DFT results

| formula | space group | functional | remark | highest zone-center phonon frequency [cm⁻¹] |
|---|---|---|---|---|
| KLaHfBiO6 | F-43m, No. 216 | MACE-MPA-0 (machine-learned potential) | without LO-TO splitting | 756 |